When Ga3As2Sb (space group P3m1) (+1% biaxial strain in the (0001) plane) is calculated with PET-MAD-S 1.6 (machine-learned potential), the average volume per atom is 25.2 Å3/atom.